Simulation summary

gallium vanadate (C2/m, no. 12)
functional: PBEsol
remark: without LO-TO splitting
highest zone-center phonon: 942 cm⁻¹

Na5Cl4Br (C2/m), (110) surface, 7.6 Å film
functional: PBEsol
electron affinity: 2.08 eV

Li3AgGa2Al3 (P-62m)
functional: r2SCAN+rVV10
density of states within about 0.4 eV of the Fermi level: 0.263 states/eV per atom

LiZrRhSn (F4̄3m, no. 216), Ni replacing Rh, 1 out of 8
functional: HSE06
calculated widest gap near the Fermi level: 1.299 eV
calculated gap between filled and empty levels: 0.000 eV
net spin moment of the cell: 1 μB
largest spin moment on one atom: 0.179 μB

La6IrP2Se3 (P-1)
functional: HSE06
density of states within about 0.4 eV of the Fermi level: 0.443 states/eV per atom

Rb₄SSe(101) surface (P4/mmm, no. 123), t_film = 4.5 Å
functional: MS0
ionization energy: 2.94 eV

Mg₂Rh₃In(101) surface (P4/mmm, no. 123), t_film = 11.9 Å
functional: MS1
work function: 3.80 eV

K₄Ag₂SbBi (Amm2, no. 38)
functional: DD-r2SCANH
calculated band gap: 1.90 eV

LaNiSiN(100) surface (P4/nmm, no. 129), t_film = 7.6 Å
functional: HSE06
density of states within about 0.2 eV of the Fermi level: 0.434 states/eV per atom

MgCoO₃(0001) surface (R3̄, no. 148), t_film = 18.0 Å
functional: r2SCAN+rVV10
work function: 7.19 eV

Y₂Pd₂In (P4/mbm, no. 127), Cd replacing Pd, 1 out of 12
functional: optPBE-vdW
substitution energy: 1.41 eV

CoNiCu₃, slab model of the (112̄0) surface, thickness ≈ 7 Å, Ir substituted for the outermost Co
functional: BLYP
density of states within about 0.2 eV of the Fermi level: 0.833 states/eV per atom
spin polarisation near the Fermi level: -41.44 %
largest spin moment on one atom: 1.663 μB

Rb₆Tl₃As₂P (C2, no. 5)
functional: vdW-DF3-opt1
energy of mixing from Rb2TlAs and Rb2TlP in the Amm2 structure: 0.325 meV/atom

Ca6SnSiO2 (I4/mmm)
functional: mTASK
calculated band gap: 0.88 eV

Ba2Cu3O5 (Cmmm), (100) surface, 5.9 Å film
functional: optPBE-vdW
work function: 3.79 eV

SrPd₂GaSn (P4/nmm, no. 129)
functional: PBEsol
lattice constant a: 4.623 Å
lattice constant c: 9.943 Å